Q: What does r2SCAN+rVV10 give for the reaction Ru(CO)3(dmbd·H)* + H2 → Ru(CO)2(dmbd·H)(H2)* + CO on TiN(111), with a full layer of O in the places of the next N, and H on one O in three, carrying the product of O-H* + Ru(dmbd)(CO)3 → O-Ru(CO)3(dmbd·H)* (0.93 nm² of surface per supercell) (remark: not checked against measurements; a structure isn't fully relaxed)?
A: The energy change of reaction from isolated reactants to adsorbed products is 0.37 eV and the reaction energy for desorption of the gaseous product is 0.34 eV.

Task: estimate the ωB97M-V//r2SCAN+rVV10 result for the reaction Ru(cymene)(chd·H)* + H2 → RuH(cymene)(chd·H)* + H* (with that H on an atom that held the fragment) on a-SiO2:OH (4.1 per nm²) with O-Ru(cymene)(chd·H)* from the O-H* + Ru(cymene)(chd) step (1.45 nm² of surface per supercell) (remark: not checked against measurements; a product has no bond to the surface, and might desorb; one patch of a glass that a learned potential made; other bonds change too; the precursor's own reaction is doubtful; the slab has a lower form).
Answer: energy change of reaction from isolated reactants to adsorbed products -0.65 eV

Q: What does optB88-vdW//r2SCAN+rVV10 give for the reaction O-[C3H9Si]* + ZrCp(NMe2)3 → O-Zr(C5H5)(NMe2)2* + [C3H9Si]NMe2 (ZrCp(NMe2)3 = (cyclopentadienyl)tris(dimethylamido)zirconium) at a full inhibitor layer of (dimethylamino)trimethylsilane (bound by SiMe3(NMe2) + H* → SiC3H9* + C2H7N; 2.5 per nm²) on amorphous HfO2 surface bearing 6.7 OH groups per nm² (1.19 nm² of surface per supercell) (remark: not checked against measurements; one patch of a glass that a learned potential made)?
A: The net reaction energy with reactants and products at infinite separation is -0.06 eV.

Task: estimate the rev-vdW-DF2//r2SCAN+rVV10 result for the reaction [C6H6N]* + Si2Cl6 → Cl* + [C6H6N]Si(SiCl3)Cl2 at a full inhibitor layer of aniline (bound by aniline → C6H6N* + ½ H2; 5.4 per nm²) on bare Cu(111) (1.48 nm² cell) (remark: not checked against measurements; a surface atom is drawn up, over an unknown barrier).
Answer: energy change of reaction from isolated reactants to adsorbed products -0.28 eV and net reaction energy with reactants and products at infinite separation 0.53 eV

Q: What does RPBE//r2SCAN+rVV10 give for the reaction CHO2* + H2 → HCOOH + H* at a full inhibitor layer of HCOOH (bound by HCOOH → CHO2* + ½ H2; 7.4 per nm²) on bare W(110) (1.48 nm² cell) (remark: r2SCAN+rVV10 missed its lab check on layers' densities and losses)?
A: The energy change of reaction from isolated reactants to adsorbed products is 0.87 eV, the net reaction energy with reactants and products at infinite separation is 0.71 eV and the reaction energy for desorption of the gaseous product is -0.16 eV.

Task: estimate the optB88-vdW//r2SCAN+rVV10 result for the reaction MoO2Cl2 → MoO2Cl* + Cl* at a full inhibitor layer of butanal (bound by butanal → C4H7O* + ½ H2; 3.8 per nm²) on Ru(0001) (clean surface) (1.57 nm² of surface per supercell) (remark: not checked against measurements).
Answer: energy change of reaction from isolated reactants to adsorbed products -1.46 eV